Simulation summary

Q: What does r2SCAN+rVV10 give for Cu on Ru(0001)-supported pseudomorphic bilayer Pt (one adatom) (remark: this method missed its lab check on metal adatoms; the added element's arrangement is assumed)?
A: The E_ad, free-atom reference (negative for exothermic adsorption) is -3.615 eV.

Task: estimate the RPBE result for an isolated Mo adatom on Cu(111) under 3% biaxial tensile strain (remark: the same calculation in r2SCAN+rVV10 missed its lab check on metal adatoms).
Answer: E_ad, free-atom reference (negative for exothermic adsorption) -1.961 eV

Q: What does GGA-PBEsol give for a single W adatom on a single pseudomorphic layer of Ta on Mo(110) (remark: the same calculation in r2SCAN+rVV10 missed its lab check on metal adatoms; the added element's arrangement is assumed)?
A: The E_ad, free-atom reference (negative for exothermic adsorption) is -6.661 eV.

Q: What does r2SCAN+rVV10 give for a single adatom of Ru on W(110) with one quarter of its top-layer sites taken by Mo (remark: this method missed its lab check on metal adatoms; the added element's arrangement is assumed)?
A: The E_ad, free-atom reference (negative for exothermic adsorption) is -6.671 eV.

Task: estimate the GGA-PBEsol result for a single adatom of W on Ta(110) with one quarter of its top-layer sites taken by Si (remark: the same calculation in r2SCAN+rVV10 missed its lab check on metal adatoms; the adatom is metastable, as it's lower once it enters or rearranges the surface; the added element's arrangement is assumed).
Answer: E_ad, free-atom reference (negative for exothermic adsorption) -7.649 eV

Q: What does HSE06+D3(BJ)//r2SCAN+rVV10 give for a single Mn adatom on clean AlN(10-10) (remark: the same calculation in r2SCAN+rVV10 missed its lab check on metal adatoms)?
A: The E_ad, free-atom reference (negative for exothermic adsorption) is -2.084 eV.

Q: What does GGA-PBEsol give for a single Rh adatom on one-layer MoS2 (remark: the same calculation in r2SCAN+rVV10 missed its lab check on metal adatoms)?
A: The E_ad, free-atom reference (negative for exothermic adsorption) is -3.848 eV.

Q: What does GGA-PBEsol give for an isolated Ir adatom on 2 ML of pseudomorphic Ir on Rh(111) (remark: the same calculation in r2SCAN+rVV10 missed its lab check on metal adatoms; functionals disagree on its spin; the added element's arrangement is assumed)?
A: The E_ad, free-atom reference (negative for exothermic adsorption) is -6.121 eV.